Q: What does DD-RSH-CAM give for the As_O defect in cubic Y2O3 (Ia-3)?
A: The distance from the As atom to its nearest neighbour, Y (charge -1) is 2.55 Å and the displacement of the As atom from the lattice site (charge -1) is 0.69 Å.